Calculated properties

Crystal	Symmetry	System	Method	Remark	Calculated bandgap energy [eV]
Pb5 S2 Se1 Te2	I4mm, tetragonal	pressurized to 1.5 GPa	DFT-r2SCAN	-	0.62
C26H16O2	P21/c, monoclinic	+3% biaxial strain in (010), no Poisson relaxation	B1WC	-	2.77
Ti3AlN	Pm-3m	-	DFT-HSE06	-	0.00
Br2 H2 Si1	C2/c, monoclinic	-	HSE06+D3	-	6.14
Co4 Sc3 Ta1	P4/mmm, tetragonal	(001) plane strained biaxially by -1%	DFT (LDA)	-	0.00
C12H8O4S4	C2221, orthorhombic	(001) plane strained biaxially by -2.4%	BLYP+D3	-	1.41
Co1 Cu3 Ni4	P2/m, monoclinic	-	PBEsol+DMFT	-	0.00
Si1 Sn1	P-3m1, trigonal	uniaxial [11-20] strain of +2%, laterally clamped	SG4	doubtful: the gap is so narrow that the bands may be crossed or inverted	0.03
S1 Se1 Tl4	C2/m, monoclinic	(010) plane strained biaxially by -0.8%	HSE03	-	0.00
Ca2 Sb2 Se1 Sr2	I4/mmm, tetragonal	same cell size and shape as Ba2Ca2Sb2Se	DFT-r2SCAN	-	1.37
NaC9H7O7	P-1	-0.5% uniaxial strain along [001]	DFT (LDA)	-	3.16
Ca2YPt2PdGa3	Amm2	at 3 GPa	DFT-PBEsol	-	0.00
Al2 In1 Mn1	I4/mmm, tetragonal	-	DFT-r2SCAN	-	0.00
Ba2 Mg1 O6 Se1	Fm-3m, cubic	-	DFT-HSE06	-	2.60
S4 Sb1 Sr1	P-1, triclinic	(001) plane strained biaxially by -1.5%	DFT-HSE06	-	1.79
Co3AgAl4	P4/mmm	at 1.5 GPa	DFT-HSE06	-	0.00
AgNa2AsS4	Pmn21	on the lattice of AgCu2AsS4	DFT-HSE06	-	2.13
Ag1 Al2 Cu1 S2 Te2	P1, triclinic	ordering with P1 symmetry, 67% of pairs unlike	DFT-HSE06	-	2.40
Ag1 Au7 Cu1 Sn2	Cm, monoclinic	-	HSEsol	-	0.00
Al7 As7 In1 P1	Cm, monoclinic	pressurized to 4 GPa	DFT-HSE06	-	1.91
Cu3 La1 O4	Pm-3n, cubic	-	mBEEF	-	0.00
Ca1 Ge1 Hg1	P63/mmc, hexagonal	-	vdW-DF-C09	-	0.00
Hg8SeTe7	Pmm2	-	HISS	-	0.16
Ag2 Cl6 K1 P1	R3, rhombohedral	(0001) plane strained biaxially by +3%	WC	-	2.69